DFT (r2SCAN) gives PtTi2N in R-3m a ⟨q_Bader⟩(Ti) of 1.58 e, a ⟨q_Bader⟩(Pt) of -1.29 e and a ⟨q_Bader⟩(N) of -1.87 e.
r2SCAN+rVV10 predicts that UAgCl6 in C2/m has an Ag-site Vzz of 3.88 ×10²¹ V/m² and an EFG asymmetry parameter η at the Ag site of 0.42.
DFT (r2SCAN) predicts that SnAu4Sb2 in C2/c has a product of resistivity and electron mean free path along the least favourable axis of 26.4 ×10⁻¹⁶ Ω m².
DFT (r2SCAN) gives Al3PdCa2 in R-3m a mean atomic volume of 20.1 Å³ per atom.
r2SCAN+rVV10 predicts that Tl3Hg2Cl7 in I4/mmm has a mean atomic volume of 29.2 Å³ per atom.
DFT (r2SCAN) gives Pd5LaSi2 in Immm an average Bader volume per La atom of 21.1 Å^3, an average Bader volume per Pd atom of 18.1 Å^3 and an average Bader volume per Si atom of 12.2 Å^3.
hybrid DFT (HSE06) predicts that Ti3PO2 in P-3m1 has a max. abs. magnetic moment per Ti atom (within atomic spheres) of 1.05 μB.
r2SCAN+U gives NiSb2F8 in C2/c an antiferromagnetic transition temperature of 1.4 K, a T_MFA of 2.2 K, a Curie–Weiss temperature of -1.9 K, an energy width of the spin-wave spectrum of 0.60 meV, a maximum magnon velocity of 0.33 km/s and a minimum spin-wave velocity of 0.17 km/s.
DFT (r2SCAN) predicts that Ni3La2Si6 in Cmmm has an imaginary part of the dielectric constant due to interband transitions at 3 eV of 14 and an imaginary part of the dielectric constant due to interband transitions at 5 eV of 13.
DFT (r2SCAN) predicts that In5Pd2Ca in Immm has an average Bader volume per Ca atom of 16.6 Å^3, an average Bader volume per Pd atom of 24.4 Å^3 and an average Bader volume per In atom of 23.6 Å^3.
r2SCAN+rVV10 gives Bi8Pd3Sr4 in P-4m2 a minimum palladium–bismuth bond distance d_min of 2.67 Å, a dNN(Bi–Bi) of 3.30 Å and a minimum strontium–palladium bond distance d_min of 3.36 Å.
DFT (r2SCAN) predicts that CdInO5As in C2/c has a hole effective mass along c of 3.7 m_0 and a mh* (⊥ bc plane) of 21 m_0.
r2SCAN + SOC gives Cr2WB4 in Immm a magnetic anisotropy energy density of 1.31 MJ/m³ and a magnetocrystalline anisotropy (MCA) of 0.25 meV per magnetic atom.
hybrid DFT (HSE06) gives Mn3PaO8 in C2/m a theoretical band gap in one spin channel of 4.13 eV.
r2SCAN+rVV10 gives C11H11NO2 in P21 a theoretical direct band gap of 4.03 eV.
DFT (r2SCAN) gives Pt4ScLa2Ge3 in P-4m2 a ⟨q_Bader⟩(La) of 1.62 e, a ⟨q_Bader⟩(Sc) of 1.55 e, a ⟨q_Bader⟩(Pt) of -1.26 e and a ⟨q_Bader⟩(Ge) of 0.09 e.
DFT (r2SCAN) gives CuNi3CaB in P6/mmm a mean atomic volume of 12.5 Å³ per atom.
DFT (r2SCAN) gives Ce2AsON in P3m1 a ⟨q_Bader⟩(Ce) of 1.99 e, a ⟨q_Bader⟩(As) of -1.23 e, a ⟨q_Bader⟩(O) of -1.26 e and a ⟨q_Bader⟩(N) of -1.49 e.
r2SCAN+rVV10 predicts that Na2LiBr3 in C2/m has a hull distance of 11 meV per atom, an energy of cohesion of 3.16 eV per atom and a ρ_calc of 3.40 g/cc.
r2SCAN shifted to the HSE06 gap gives IrPaS4 in Cccm a theoretical optical absorption onset relative to Eg of 0.44 eV, a direct absorption onset at α = 10 μm⁻¹ of 2.31 eV, an α_dir(589 nm) of 1.8 per μm and an ideal PCE at 0.5 μm absorber thickness (direct transitions only) of 18.9 %.
r2SCAN+U+rVV10 shifted to the HSE06 gap predicts that MoCs2SCl5 in I4mm has an index of refraction at 589 nm for light polarized perpendicular to the c-axis of 2.03 and a refractive index nc at 589 nm of 2.60.
r2SCAN+rVV10 gives RuBrCl3 in C2/m a m*_DOS (electrons) of 4.5 m_0, an effective density of states in the conduction band at 300 K of 2.4e+20 cm⁻³, an energy difference from the first conduction band to the next with the same spin of 0.01 eV, an effective mass of a hole (m*h) of 2.0 m_0, an effective hole mass for density of states calculations of 5.1 m_0 and an effective density of states in the valence band at 300 K of 2.9e+20 cm⁻³.
DFT (r2SCAN) predicts that Pd5TiSb in P4/mmm has a R(450 nm) of 60 %, a R(550 nm) of 65 %, a R(633 nm) of 66 % and a R(650 nm) of 66 %.
DFT (r2SCAN) gives LiTa2H6 in C2/m an unscreened Drude plasma frequency ħω_p of 4.49 eV, a smallest principal value of unscreened ħω_p of 0.54 eV, a first (lowest) plasmon energy of 20.93 eV, a solar absorptivity of the opaque material of 52 %, a visible light transmittance of a 10 nm film of 30 % and a hyperbolic bandwidth of 0.96 eV.
r2SCAN+rVV10 gives Ti4HfTe8 in C2 a net magnetization of 0.25 μ_B/atom.
DFT (r2SCAN) gives Ta2LaBa3O9 in P-3m1 an imaginary part of the dielectric constant due to interband transitions at 0.5 eV of 0.81, an imaginary part of the dielectric constant due to interband transitions at 0.75 eV of 0.22, an imaginary part of the dielectric constant due to interband transitions at 1 eV of 0.54, an imaginary part of the dielectric constant due to interband transitions at 1.25 eV of 1.4, an imaginary part of the dielectric constant due to interband transitions at 1.5 eV of 1.0 and an imaginary part of the dielectric constant due to interband transitions at 2 eV of 0.23.
DFT (r2SCAN) predicts that Au7AgBa2 in P-4m2 has a mean interband ε″ (800–2500 nm) of 32.
DFT (r2SCAN) gives Al5ZnAg6 in C2/m a R(450 nm) of 71 %, a R(550 nm) of 75 %, a R(633 nm) of 75 % and a R(650 nm) of 75 %.
r2SCAN shifted to the HSE06 gap gives Cd5(PO4)3Cl in P63/m a direct absorption onset at α = 1 μm⁻¹ of 5.18 eV, a theoretical optical absorption onset relative to Eg of 1.22 eV, a direct absorption onset at α = 10 μm⁻¹ of 6.16 eV, an α_dir(589 nm) of 0.00 per μm and an ideal PCE at 0.5 μm absorber thickness (direct transitions only) of 0.0 %.
r2SCAN+U gives RhNiTeO6 in P42nm a K/G of 2.21, a speed of sound (longitudinal) of 7.16 km/s, a shear wave velocity of 3.80 km/s, a mean sound velocity vm of 4.25 km/s, a θD of 574 K and a minimum lattice thermal conductivity of 1.7 W/(m·K).
hybrid DFT (HSE06) predicts that SnAu2BaSe4 in C2221 has a theoretical band gap Eg of 1.37 eV.
r2SCAN+U gives Np4LaO12 in P-1 a 5d-projected electron count per La site in the occupied bands of 1.0, a VBM-referenced center of mass of the occupied La 5d partial DOS of -3.31 eV, a 4f-projected electron count per La site in the occupied bands of 0.2, a VBM-referenced center of mass of the occupied La 4f partial DOS of -2.20 eV, a 6d-projected electron count per Np site in the occupied bands of 1.5 and a VBM-referenced center of mass of the occupied Np 6d partial DOS of -3.71 eV.